Calculated properties

HSE06 predicts that a nearest-neighbor N_O–P_Si pair in ZrSiO4 [I4_1/amd] (charge-state-specific ground-state geometry) (remark: not checked against measurements) has a V_rel (q = -2, EF = VBM) of 8.7 Å3, a relaxation volume for q = -2, EF at the CBM of -0.1 Å3, a rate of change of the formation energy with equibiaxial tensile strain in (001), charge -2, Fermi level at the top of the valence band of -49 meV/%, a strain derivative of the defect formation energy for uniaxial stress along [100] (tensile strain positive), charge state -2, EF at the VBM, minimum over defect orientations of -29 meV/% and a maximum strain derivative of the defect formation energy over orientations, uniaxial tension along [100], charge state -2, Fermi level at the VBM of -18 meV/%. rev-vdW-DF2 predicts that the reaction Ir(CH2CHCH2)(CO)3* → Ir(CH2CCH2)(CO)3* + H* on Ir(211) precovered with 5.5 H per nm² (1.82 nm² cell) has a length of the breaking C-H bond in the transition state of 1.48 Å, a ν_imag of the transition state (magnitude, slab frozen) of 688 cm^-1, a net Bader charge on the adsorbate in the activated complex of -0.28 e and a ΔE_ZPE‡ for the forward reaction of -0.09 eV. DD-PBE0 on HSE06 geometries gives Te on Si's site next to Te on Si's site in diamond cubic Si [Fd-3m] (charge +1, spin 1/2, about C3v symmetry, nucleus: Te with 3 Si at 2.57 Å, part of the defect, 4.18 Å from the atom with the most spin) (remark: probably depends on the cell's size; the isotropic part lacks core polarization) an isotropic hyperfine constant a_iso of tellurium-125 of -216 MHz and an anisotropic ¹²⁵Te hyperfine constant b (A∥ = a + 2b) of -8.46 MHz. HSE06 ΔSCF on r2SCAN+rVV10 geometries gives a surface O atom (bonded to 3 Hf, and to Si of the adsorbate; 0.9 Å below the adsorbate-free surface's top heavy atom) beside intact adsorbed SiBr4 on surface-hydroxylated m-HfO2(-111) (2.3 OH_t and 2.3 OH_br per nm²) (θ = 0.76 nm⁻²) (remark: its lab check passed, but had no case like this; partly dissociated, with a bond stretched by over 18%; at best metastable, as a reacted form is lower) an O 1s core-level binding energy (CLBE, from the surface's pre-adsorption vacuum level, aligned to one measured peak) of 536.00 eV and an O 1s chemical shift referenced to the substrate's own O 1s line of 0.81 eV. HSE06 predicts that a Si dangling bond (backed by three C) with added O near the interface of nitrided SiO2 on the polar faces of 4H-SiC (0.7 Å into the 4H-SiC from interface 1, the Si face, (0001), of 4H-SiC against nitrided SiO2) (remark: one site in one model; the site was built around H, so may be tight; a lower structure may be missing; the passivant also bonds to other atoms; a nearby site is lower; a lower state of another sort isn't counted; not checked against measurements) has a binding energy of O relative to a free O atom (positive if bound), charge state +1 before and after binding of 3.13 eV. HISS gives the point defect Pt_Zn in wurtzite ZnO (total magnetic moment 1 μB for q = +1 and 0 μB for q = 0) (remark: the spin is unsure) a mass-weighted lattice relaxation ΔQ between the +1 and 0 charge states of 3.49 amu^½ Å and a maximum atomic displacement between charge states +1 and 0 of 0.36 Å. DD-PBE0 on HSE06 geometries gives Mg on Al's site next to Sc on Al's site in wurtzite AlN [P63mc] (charge 0, spin 1/2, about Cs symmetry, nucleus: N with 4 Al at 1.89 Å, 2.9 Å from the atom with the most spin, mean of 2 alike) an isotropic hyperfine parameter A_iso of ¹⁴N of 2.57 MHz, a ¹⁴N dipolar HFCC A_dip (A∥ = A_iso + 2A_dip) of 3.12 MHz, a ¹⁴N nuclear quadrupole coupling constant of 0.36 MHz and an atomic spin population (Voronoi partitioning) of 0.055 electrons. HSE06 gives a nearest-neighbor C_Si–Ti_Si pair in β-Si3N4 [P6_3/m] (charge +1, spin 1/2, about C1 symmetry, nucleus: C with 3 N at 1.36 to 1.39 Å, part of the defect, 2.6 Å from the atom with the most spin) a principal ¹³C hyperfine coupling constant of smallest magnitude of -0.54 MHz, an intermediate-magnitude principal value of the ¹³C hyperfine tensor of -0.74 MHz, a principal ¹³C hyperfine coupling constant of largest magnitude of 1.92 MHz and a core contribution to A_iso(¹³C) of -0.11 MHz. optB88-vdW//rev-vdW-DF2 gives TiF3 on (131)-oriented C54 TiSi2 with a mixed Si/Ti terminating layer (crystal axes chosen so that a < b < c) (remark: the same calculation in rev-vdW-DF2 missed its lab check) an adsorption energy E_ads (negative = bound) of -3.97 eV and a formation energy, ΔE_form, using solid Ti, HF gas and H2 gas as references of -7.43 eV. RPBE predicts that a single Mn adatom on Rh(111) under 3% of biaxial tension (remark: the same calculation in r2SCAN+rVV10 missed its lab check on metal adatoms) has an Eb of the adatom relative to the free atom (negative = bound) of -3.132 eV. r2SCAN+rVV10 predicts that a top Zr atom (originally bonded to 6 F) carrying 2 NMe2 (the surface has 2 F fewer) on ZrF4(-111) in the β phase (1.80 nm² supercell) (remark: a state may be metastable) has a Bader charge of the Zr atom of 2.68 e, a total ligand charge by Bader partitioning of -0.93 e, a distance the Zr atom is displaced outwards of 0.10 Å, a shortest Zr–surface bond length of 2.00 Å and a remaining surface coordination of the Zr atom, ligands excluded of 4. BEEF-vdW on rev-vdW-DF2 geometries gives an ordered monolayer of the thiol C6H6S (R-SH → RS* + H*, R = phenyl, H* on a surface anion) on unmodified GaN (10-10) surface (packing density 3.04 molecules/nm², 1 per supercell) (remark: not checked against measurements) an energy change per molecule on reaction of the gas with the uncoated surface (negative if energy is released) of -2.70 eV. rev-vdW-DF2 gives the reaction AlBr2Cl* → AlBr2* + Cl* on Al-terminated D023-ZrAl3(110) a length of the breaking Al-Cl bond in the transition state of 3.00 Å, a ν_imag of the transition state (magnitude, slab frozen) of 75 cm^-1, a net Bader charge on the adsorbate in the activated complex of -1.44 e and a ΔE_ZPE‡ for the forward reaction of -0.01 eV. CCSD(T)//ωB97X-D3(BJ) predicts that the gas-phase dissociative electron attachment e⁻ + Al(EtCp)Me2 → AlMe2⁻ + EtCp (remark: not checked against measurements) has a thermochemical threshold at 0 K of 2.42 eV. r2SCAN molecular dynamics predicts that the recoil ejection of F from the surface of molybdenum (110) (clean starting surface, added fluorine coverage 3.6 nm⁻²) (PKA: outermost F with 3 F–Mo bonds to the surface, direction: outward normal, cell: 0.84 nm², temperature: 0 K) (remark: not checked against measurements; the fragment may still share charge with the slab where its flight was stopped) has an estimated final outward KE of ejected F following a recoil of 5.69 eV of 0.15 eV. r2SCAN+rVV10 gives the band of the Hf-Cl stretch of Cl bonded to Hf (one mode per cell) at the reacting site after the step O-HfCl3* + H2O → O-HfCl2(OH)* + HCl (earlier: HfCl4 binds at O-H and loses Cl as HCl) on hydroxylated (101) face of α-cristobalite SiO2 with 4.9 OH nm⁻² present as single silanols (1.6 nm² surface cell) (remark: not checked against measurements; the product may have lower forms; less sure, as it couples to atoms that were held) a surface-normal component of the infrared intensity per cell of 34 km/mol. PBEsol on HSE06 geometries predicts that Zr on La's site next to a vacancy of O in hexagonal La2O3 [P-3m1] (charge +2, spin 1/2, on the O site with 4 La at a mean 2.39 Å, about C3v symmetry, nucleus: O with 6 La at 2.59 to 2.82 Å, 2.59 Å from the atom with the most spin, mean of 3 alike) has a ¹⁷O isotropic hyperfine coupling constant of -6.17 MHz, an axial component of the ¹⁷O hyperfine tensor, (A∥ − A_iso)/2 of -0.68 MHz, a ¹⁷O NQCC of 0.48 MHz and an atomic spin population (Voronoi partitioning) of 0.007 electrons. RPBE//rev-vdW-DF2 predicts that the elementary step AlH(CH3)Cl* → Al(CH3)Cl* + H* on the Al/Cu-terminated η2-CuAl(001) surface, with cell axes ordered b < c < a has an activation energy from the adsorbed reactant of 0.74 eV and an ETS − E(gas-phase reactant) of -0.64 eV. r²SCAN gives polar orthorhombic (Pca21) ZrO2 with Si on 3.12% of the cation sites and Ce on 3.12% of the cation sites (stress-free, one quasi-random Zr30SiCeO64 cell, uniform polarization reversal with the polar and spacer layers swapping roles) (remark: the same calculation in r2SCAN+rVV10 missed its lab check; real films switch at far lower fields) a forward-switching intrinsic Ec, from the steepest gradient of the energy–polarization path of 5.3 MV/cm and an intrinsic Ec from the steepest slope of the path (backward) of 5.2 MV/cm. r2SCAN on HSE06 geometries gives a nearest-neighbor Cl_O–Ta_Zr pair in baddeleyite (ZrO2) (charge +1, spin 1/2, on the O site with 3 Zr at a mean 2.09 Å, about C1 symmetry, nucleus: O with 1 Ta at 2.09 Å and 3 Zr at 2.17 to 2.26 Å, 2.09 Å from the atom with the most spin) (remark: in a test radical the isotropic part was over 25% off the all-electron value) a ¹⁷O isotropic hyperfine coupling constant of -4.27 MHz and an axial component of the ¹⁷O hyperfine tensor, (A∥ − A_iso)/2 of -3.51 MHz. ωB97M-V/SMD//B3LYP-D4 predicts that the aqueous cleavage of the Ge-Ge bond of Ge(OH)-Ge at a corner of a ten-atom cage cut from germanium and capped with H, as on a (111) face (a cluster model of germanium) by HF (3 additional explicit water molecules, 1 M etchant, associative mechanism) (remark: this method missed its lab check; rough, as its top isn't a saddle; ωB97M-V's barriers for Ge and SiGe are far above those from measured etch rates) has a Gibbs energy of activation at 25 °C taken as the largest increase from the reactants or any preceding minimum of 130.1 kJ mol⁻¹, a log10 of the reaction rate per bond in 1/s from the Eyring equation at 25 °C with 1 M etchant of -10.0 and a log k2 (Eyring, per bond, k2 in M⁻¹ s⁻¹, 25 °C, infinite dilution) of -10.0. r2SCAN on r2SCAN+rVV10 geometries predicts that an O atom (in C5O5W; bonded to C; one of 2 alike) of reacted W(CO)6 (split into C5O5W (on Ta) and CO (on Ta)) on bare Ta(110) (coverage 0.81 per nm²) (remark: other products may be lower) has a Bader effective charge of oxygen in the ground state of -1.13 e and a CLS_max − CLS_min for O 1s over like atoms (initial state) of 0.29 eV. HSE06 ΔSCF on r2SCAN geometries predicts that a nearest-neighbor S_N–H_i pair in BN [F-43m] (charge 0, atom: S with 4 B at 1.77 to 2.00 Å, part of the defect) (remark: such values missed their lab check, which had only other elements) has a S 2p binding energy minus that of sulfur substituting for nitrogen in charge state +1 of -1.72 eV. RPBE//r2SCAN+rVV10 gives the etch step (*Ge)2(*GeH)Ge(NH2) + HCl(g) → (*Ge)2GeCl(NH2) + *GeH2 (HCl breaking the Ge-Ge dimer bond) on Ge(100)-(2×1):H with one H per dimer atom (cell area 1.28 nm²) (remark: not checked against measurements; a proton is already shared or passed in the adsorbed state) a reactant adsorption energy (negative if bound) of -0.37 eV. ωB97X-D3(BJ) gives the gas-phase protolysis Pt(CH3O)(CH3)(cod) + CH3OH → Pt(CH3O)2(cod) + CH4 (cod: 1,5-cyclooctadiene) a change in entropy from reactants to products at 298 K and 1 bar of -33.0 J/(mol K) and a ΔZPE_rxn of -2.4 kJ mol⁻¹. HSE06 on r2SCAN geometries gives AlAs [F-43m] (in biaxial tension in (111), equal strains in the plane, free along its normal) (remark: not checked against measurements) an ideal biaxial strength estimated at the r2SCAN peak strain of 14.7 GPa. rev-vdW-DF2 gives Al(CH3CH(CH2)CH3)3 adsorbed on Al/Ni-terminated NiAl(110) precovered with 1.8 dmap per nm² (1.64 nm² cell, dmap: 1-dimethylamino-2-propoxide) (remark: this method missed its lab check on clean surfaces; an adsorbed state may be short-lived; the clean surface was searched harder than the layer; it binds differently on the clean surface) a shift in adsorption energy vs. the clean surface (positive if weaker) of 0.57 eV. HSE06 predicts that Ga_Hf near the a-HfO2/a-InGaZnO4 interface (layer: amorphous HfO2, distance from interface 2: 2.0 Å, bonded atoms: 6 O) (remark: one site in one model; this method missed its lab check) has a 17O isotropic hyperfine interaction at the main spin-bearing atom, charge state 0 of -50.6 MHz. PBEsol ΔSCF on r2SCAN+rVV10 geometries gives a C atom (in C6H16NSi; bonded to 3 H and C; one of 4 alike) of reacted SiH3(NiPr2) (split into C6H16NSi (on Cu) and H (on Cu)) on Cu(111) (clean surface) (θ = 1.14 nm⁻²) (remark: not checked against measurements; other products may be lower; the hole is probably overscreened in this small cell; a charge-transfer final state, so the main line may lie higher) an EB(C 1s) + Φ(adsorbate-free surface) − EB(C 1s, C bonded to 3 H and C in SiH3(NiPr2) gas) of -0.12 eV. rev-vdW-DF2 on r2SCAN+rVV10 geometries predicts that the reaction S-S + CH3OH → S-OCH3 + H-S of one molecule with one S-S bond in GeS2 glass (at one 2.06 Å bond picked as typical, with the attacked S bonded to 1 S and 1 Ge, and the leaving S to 2 S at an angle of 107° to the bond) (remark: the same calculation in r2SCAN+rVV10 missed its lab check on reaction energies; a learned potential made the glass) has an energy of the product minus that of the free molecule plus the empty glass of 0.63 eV. r2SCAN+rVV10 gives the reaction Zr* + 4 F* + 2 THF(g) → Zr vacancy + ZrF4(THF)2(g) at a top Zr atom (originally bonded to 6 F; already out on the surface, 6.4 Å from its lattice site) on fluorinated monoclinic ZrO2(-111), with 18.0 F per nm² (in a rebuilt form of the surface, 1.33 nm² cell) (remark: not checked against measurements; the last uptake includes an O atom's return to its site; the surface has many rebuilt forms, and lower ones may exist; the surface is metastable, as it has a lower form) a net reaction energy per atom removed of 0.56 eV. r2SCAN-D4/SMD//B3LYP-D4 predicts that the Ge-N bond-breaking reaction in wet etching of an oxidized germanium nitride surface (modeled as the cluster GeF3-NHGe(OH)3) by aqueous HCl (associative route in 1 M pre-associated etchant with 3 extra explicit solvent waters) (remark: this method missed its lab check) has a ΔG for forming the fourth intermediate, an adduct, from the isolated reactants at 25 °C of -61.5 kJ mol⁻¹ and a G(product complex) − G(separated reactants) at 25 °C of -67.4 kJ mol⁻¹.